monoclinic InFe2Y2 in P2/m, no. 10 by r²SCAN+rVV10 => density of states within about 0.4 eV of the Fermi level 0.807 states/eV per atom
triclinic CdCu2GeSe2Te2 in P1, no. 1 by HSE06 hybrid DFT => lattice constant a 5.988 Å, lattice constant b 6.003 Å, lattice constant c 7.131 Å, density 5.783 g/cm³, mean distance to the nearest neighbour 2.496 Å, mean distance from Cu to its 4 nearest neighbours 2.518 Å